KAg5S3 [P-62c], Cd on Ag's site, site 6h at 0.36 0.36 0.25, in the growth that favours it most by r2SCAN with HSE06 band edges -> formation energy with the Fermi level at midgap 0.44 eV
hexagonal CsCdBr3, Se_Br defect, in the growth regime where the defect forms most readily by r2SCAN+rVV10 with HSE06 band edges -> formation energy with the Fermi level at midgap 1.04 eV
monoclinic AgZnInSe3 [Cm], V_Ag defect, in the growth regime where the defect forms most readily by r2SCAN+rVV10 with HSE06 band edges (remark: further charges may be stable) -> formation energy with the Fermi level at midgap 0.30 eV
zinc-blende ZnS [F-43m], In_Zn defect, in the growth regime where the defect forms most readily by r2SCAN with HSE06 band edges (remark: further charges may be stable) -> formation energy with the Fermi level at midgap 0.18 eV
TlRe3Se4Cl2 [P-1], Cl vacancy, site 2i at 0.08 0.92 0.24, in the growth that favours it most by r2SCAN+rVV10 with HSE06 band edges -> formation energy with the Fermi level at midgap 1.16 eV
monoclinic Mg2CdSe3 [Cc], Se_i defect, in the growth regime where the defect forms most readily by r2SCAN+rVV10 with HSE06 band edges -> formation energy with the Fermi level at midgap 1.73 eV
monoclinic NaPbB5O9 [P2_1/c], Si_B defect, 4e site, x = 0.33, y = 0.11, z = 0.73, in the growth limit that most favours the defect by r2SCAN with HSE06 band edges (remark: further charges may be stable) -> formation energy with the Fermi level at midgap 0.80 eV
orthorhombic Ca5Al2Sb6 [Pbam], Se_Sb defect, lattice site 4h, frac. coords 0.16 0.09 0.5, in the growth limit where the defect forms most readily by r2SCAN+rVV10 with HSE06 band edges (remark: further charges may be stable) -> formation energy with the Fermi level at midgap 1.01 eV
SrMg3TiN4 [I41/a], Li on Mg's site, site 16f at 0.02 0.41 0.56, in the growth that favours it most by r2SCAN with HSE06 band edges (remark: further charges may be stable) -> formation energy with the Fermi level at midgap 0.55 eV
rhombohedral MgS [R3m], Fe_Mg defect, Wyckoff site 3a, (x, y, z) = (0, 0, 0), atomic chemical potentials minimizing the defect formation energy by r2SCAN with HSE06 band edges -> formation energy with the Fermi level at midgap 0.41 eV
Ag3SbSe2S2 [C2], F on S's site, in the growth that favours it most by r2SCAN+rVV10 with HSE06 band edges (remark: further charges may be stable) -> formation energy with the Fermi level at midgap 1.11 eV
trigonal RhSF [P3m1], N_S defect, in the growth regime where the defect forms most readily by r2SCAN+rVV10 with HSE06 band edges -> formation energy with the Fermi level at midgap 2.17 eV
Ti2Pd2AlSb [I-42d], Ti vacancy, in the growth that favours it most by r2SCAN with HSE06 band edges (remark: further charges may be stable) -> formation energy with the Fermi level at midgap 2.86 eV
monoclinic Bi14O16(SeO4)5 [C2], N_O defect, 4c position, (x, y, z) = (0.19, 0.76, 0.95), μ_i fixed by equilibrium with the crystal's decomposition products by r2SCAN with HSE06 band edges -> formation energy with the Fermi level at midgap 4.35 eV
cubic Sc2GeSe4 [Fd-3m], Mg_Sc defect, in the growth regime where the defect forms most readily by r2SCAN+rVV10 with HSE06 band edges -> formation energy with the Fermi level at midgap -0.30 eV
tetragonal BeCdSn2As4 [I-4], Sb_Sn defect, Wyckoff position 2d (0, 0.5, 0.75), growth conditions most favorable for the defect by r2SCAN+rVV10 with HSE06 band edges -> formation energy with the Fermi level at midgap 0.59 eV